First-principles data

Compound & Space group & System & Functional & Remark & Result \\
\hline
MoW$_{3}$Se$_{8}$ & P$\bar{6}$m2, no. 187 & (0001)-plane biaxial strain: +1% & GFN1-xTB (tight binding) & - & directional harmonic mean hole mass ⟨1/m$_{h}$*⟩⁻¹ 0.781 m0; total energy per atom referenced to zero strain 2.264 meV/atom; mean in-plane stress (negative in compression) 1.843 GPa \\
SnGe$_{3}$O$_{8}$ & Cmmm, no. 65 & uniaxially strained by -1.5% along [001] & GGA-PBEsol & - & directional harmonic mean hole mass ⟨1/m$_{h}$*⟩⁻¹ 1.418 m0 \\
SnGeSi$_{2}$O$_{8}$ & P3, no. 143 & (0001)-plane biaxial strain: +2.4% & GLLB-SC & doubtful & directional harmonic mean hole mass ⟨1/m$_{h}$*⟩⁻¹ 2.779 m0 \\
Hf5SiN8 & I-4 & - & GGA-PBEsol & - & directional harmonic mean hole mass ⟨1/m$_{h}$*⟩⁻¹ 1.425 m0 \\
Y2C2N4O & C2/c & +1% biaxial strain in the (001) plane & GGA-PBE & doubtful & directional harmonic mean hole mass ⟨1/m$_{h}$*⟩⁻¹ 1.647 m0 \\
Ca2TiZrO6 & P4/mmm & at 8 GPa & r²SCAN & doubtful & directional harmonic mean hole mass ⟨1/m$_{h}$*⟩⁻¹ 1.287 m0 \\
Hf3TiS8 & - & sheet, on the lattice of Hf3TiSe8 & GGA-PBEsol & - & directional harmonic mean hole mass ⟨1/m$_{h}$*⟩⁻¹ 0.226 m0 \\
NaBa4Bi3O & I4/mcm & - & GGA-PBEsol & - & directional harmonic mean hole mass ⟨1/m$_{h}$*⟩⁻¹ 0.574 m0 \\